DFT results

According to rev-vdW-DF2, the reaction Ru(PF3)* → Ru* + PF3* on Al/Ru-terminated RuAl(110) has a stretched Ru-P bond length in the TS geometry (bond breaking) of 3.11 Å, a magnitude of the imaginary vibrational wavenumber at the saddle point, slab kept rigid of 9 cm⁻¹, a net atomic Bader charges summed over the adsorbate in the transition state of -0.71 e and a ΔZPE‡ (forward) of -0.01 eV.